DFT results

Task: estimate the HSE06+D3(BJ) result for Ga<sub>2</sub>Te<sub>4</sub>Se in C2/m, #12 (remark: doubtful: the cell and its end members may not have kept one structure).
Answer: ΔE<sub>mix</sub> vs. C2/m Ga<sub>2</sub>Se<sub>5</sub> and C2/m Ga<sub>2</sub>Te<sub>5</sub> 62.56 meV/atom

Task: estimate the optPBE-vdW result for Pt<sub>2</sub>LaGe in Pnma, #62 (remark: doubtful: it includes the strain energy of another functional's geometry).
Answer: heat of formation -1.0 eV per atom

Task: estimate the r2SCAN+rVV10 result for Ru<sub>Fe</sub> in Sn<sub>2</sub>FeLiO<sub>6</sub> in C2/c, #15 (1 in 4) (remark: not the ground state).
Answer: net spin magnetization integrated over the cell 16 μB and largest atomic spin magnetic moment 4.031 μB

Task: estimate the r2SCAN+rVV10 result for Co<sub>Pd</sub> in PdMnNb<sub>2</sub> in P4/mmm, #123 (1 in 8).
Answer: energy of substitution 1.3 eV

Task: estimate the DFT (r2SCAN) result for molybdenum monoarsenide in P-6m2, #187.
Answer: near-Fermi-level density of states (DOS, window half-width ≈ 0.2 eV) 0.429 states/eV per atom and average v<sub>F</sub> 5.641 10⁵ m/s

Q: What does DFT (LDA) give for Se<sub>P</sub> in CdPd<sub>5</sub>P in P4/mmm, #123 (1 in 4)?
A: The near-Fermi-level density of states (DOS, window half-width ≈ 0.4 eV) is 0.391 states/eV per atom.

Q: What does DFT (r2SCAN) give for ordered Sb<sub>2</sub>Se<sub>0.5</sub>Te<sub>2.5</sub> in Imm2, #44?
A: The near-Fermi-level density of states (DOS, window half-width ≈ 0.2 eV) is 0.639 states/eV per atom.

Task: estimate the DFT (PBEsol) result for the (100) surface of PrRu2P2 in I4/mmm (8.1 Å film).
Answer: work function Φ 4.0 eV

Task: estimate the vdW-DF-cx result for a film with its surfaces parallel to the (010) planes of Al<sub>2</sub>GaNiPd<sub>2</sub>Hf<sub>3</sub> (about 12 Å thick ({10-10} on the underlying hexagonal axes), with Au for the outermost Pd).
Answer: near-Fermi-level density of states (DOS, window half-width ≈ 0.2 eV) 0.585 states/eV per atom

Task: estimate the DFT (r2SCAN) result for Ga<sub>4</sub>La<sub>3</sub> in Immm, #71.
Answer: volume 26 Å³ per atom

Task: estimate the hybrid DFT (HSE06) result for Na<sub>Ir</sub> in iridium (1 in 27).
Answer: near-Fermi-level density of states (DOS, window half-width ≈ 0.4 eV) 0.693 states/eV per atom

Task: estimate the r2SCAN+D3(BJ) result for ZnSb<sub>2</sub>Te in R3m, #160.
Answer: unit-cell edge length a 4.239 Å and c 23.94 Å

Q: What does DFT (PBEsol) give for Cu<sub>3</sub>Co<sub>3</sub>Ta<sub>2</sub>(010) surface in Cm, #8 (3.6 Å film)?
A: The ⟨d<sub>NN</sub>⟩ is 2.392 Å, the distance between the top and bottom atomic planes of the slab is 2.757 Å and the minimum nearest-neighbour distance is 2.368 Å.

Q: What does HISS give for Ni<sub>Cu</sub>[0] (next to 12 Cu and 1 Ni) in Cu<sub>4</sub>Ag<sub>2</sub>Ni in I4mm, #107 (35-atom cell)?
A: The near-Fermi-level density of states (DOS, window half-width ≈ 0.4 eV) is 0.223 states/eV per atom.

Task: estimate the r2SCAN+SOC result for Te<sub>P</sub> (4-fold site) in Rh<sub>2</sub>LaP<sub>2</sub> in Fmmm, #69 (1 in 12) (remark: doubtful: it includes the strain energy of another functional's geometry).
Answer: energy of substitution 2.1 eV

Q: What does DFT (PBEsol) give for TlNaO<sub>2</sub>(101) surface in I4<sub>1</sub>/amd, #141 (12.8 Å film)?
A: The surface energy per unit area is 0.5 J m⁻².

Q: What does hybrid DFT (HSE06) give for V<sub>Ru</sub>[0] in RuLa<sub>2</sub>Si in R3m, #160 (28-atom cell) (remark: doubtful: the average over energy may be far from the value at the Fermi level itself, and can even change the other way)?
A: The near-Fermi-level density of states (DOS, window half-width ≈ 0.4 eV) is 0.784 states/eV per atom.

Task: estimate the DFT (r2SCAN) result for Ca3IrO6 in R-3.
Answer: heat of formation -2.3 eV per atom

Q: What does DFT (PBEsol) give for V<sub>C</sub>[0] in Si<sub>3</sub>CSn<sub>2</sub> in Cm, #8 (36-atom cell, from the pure elements)?
A: The E<sub>form</sub> is 0.0 eV.

Task: estimate the DFT (LDA) result for a film with its surfaces parallel to the (001) planes of rhenium ditelluride (about 13 Å thick, with Se for the outermost Te).
Answer: work function Φ 5.1 eV

Q: What does vdW-DF-cx give for As<sub>S</sub> (next to 2 Mo and 1 W) in a sheet of MoWS<sub>2</sub>Se<sub>2</sub> (1 in 12) (remark: doubtful)?
A: The work function Φ is 5.4 eV.

Q: What does DFT (r2SCAN) give for V<sub>Ta</sub>[0] (site 1 of 3) in W<sub>3</sub>Ta<sub>3</sub>C<sub>2</sub>N<sub>4</sub> in P3m1, #156 (48-atom cell)?
A: The near-Fermi-level density of states (DOS, window half-width ≈ 0.4 eV) is 0.204 states/eV per atom.

Q: What does r2SCAN+SOC give for GaRh<sub>2</sub>CaSi(100) surface in P4/nmm, #129 (6.2 Å film)?
A: The work function Φ is 4.2 eV.

Q: What does DFT (r2SCAN) give for BeBaPH in P3m1, #156?
A: The CBM effective mass is 0.88 mₑ.